{"formula": "AgGaTe2", "sg": "I-42d", "case": "gap: HSE06, wavelength: 589, thickness: 500", "xc": "r²SCAN with spin-orbit coupling, by independent particles and with the shift to HSE06's gap, at long wavelengths", "static refractive index (independent-particle approximation with spin-orbit coupling)": 3.05, "Δn(ω→0) (IPA+SOC)": 0.000}
{"formula": "ordered AlTe₀.₅Se₀.₅", "sg": "R3m", "case": "gap: G0W0, wavelength: 589, thickness: 500", "xc": "r²SCAN with spin-orbit coupling, by independent particles and with the shift to G0W0's gap, at long wavelengths", "static refractive index (independent-particle approximation with spin-orbit coupling)": 2.54, "Δn(ω→0) (IPA+SOC)": 0.136}
{"formula": "Pb₂Ti₃O₈", "sg": "C2/m", "case": "gap: HSE06, wavelength: 589, thickness: 500", "xc": "r²SCAN with spin-orbit coupling, by independent particles and with the shift to HSE06's gap, at long wavelengths", "static refractive index (independent-particle approximation with spin-orbit coupling)": 2.32, "Δn(ω→0) (IPA+SOC)": 0.081}
{"formula": "Al2SiTe", "sg": "I-42d", "case": "gap: HSE06, wavelength: 1550, thickness: 500", "xc": "r²SCAN with spin-orbit coupling, by independent particles and with the shift to HSE06's gap, at long wavelengths", "static refractive index (independent-particle approximation with spin-orbit coupling)": 3.07, "Δn(ω→0) (IPA+SOC)": 0.021}
{"formula": "Tl₂AlF₅", "sg": "P4/mmm", "case": "gap: HSE06, wavelength: 589, thickness: 500", "xc": "r²SCAN with spin-orbit coupling, by independent particles and with the shift to HSE06's gap, at long wavelengths", "static refractive index (independent-particle approximation with spin-orbit coupling)": 1.70, "Δn(ω→0) (IPA+SOC)": 0.046}